{"formula": "Cs2(OH)I", "sg": "P2_1/m, monoclinic", "xc": "r2SCAN+rVV10", "average volume per atom [Å³ per atom]": 33.4}
{"formula": "C32H26CoF6N2O6", "sg": "P-1, triclinic", "xc": "r2SCAN+rVV10", "average volume per atom [Å³ per atom]": 9.8}
{"formula": "Ba2Ca2Sb2O", "sg": "I4/mmm, tetragonal", "xc": "r2SCAN+rVV10", "average volume per atom [Å³ per atom]": 30.0}
{"formula": "Y3Mg3Pd2Cu intermetallic", "sg": "P-62m, hexagonal", "xc": "r2SCAN meta-GGA", "average volume per atom [Å³ per atom]": 21.5}
{"formula": "Fr2NpO2Br4", "sg": "P2_1/c, monoclinic", "xc": "r2SCAN+U", "average volume per atom [Å³ per atom]": 35.8}
{"formula": "Ba2CuTi2F14 (barium copper titanium fluoride)", "sg": "C2/c, monoclinic", "xc": "r2SCAN meta-GGA", "average volume per atom [Å³ per atom]": 14.5}
{"formula": "Ni2CrSe3", "sg": "P21/m", "xc": "r2SCAN+rVV10", "average volume per atom [Å³ per atom]": 18.5}
{"formula": "Sc6Pt5 intermetallic", "sg": "Immm, orthorhombic", "xc": "r2SCAN meta-GGA", "average volume per atom [Å³ per atom]": 18.8}
{"formula": "Tl2AgCuS2", "sg": "Ibam", "xc": "r2SCAN+rVV10", "average volume per atom [Å³ per atom]": 21.8}
{"formula": "Ag2V3PoS6", "sg": "P-62m, hexagonal", "xc": "r2SCAN meta-GGA", "average volume per atom [Å³ per atom]": 18.4}
{"formula": "Sr2PtZn7 intermetallic", "sg": "P-4m2, tetragonal", "xc": "r2SCAN meta-GGA", "average volume per atom [Å³ per atom]": 19.8}
{"formula": "ordered LaGa0.5Al3.5", "sg": "P-4m2, tetragonal", "xc": "r2SCAN meta-GGA", "average volume per atom [Å³ per atom]": 21.2}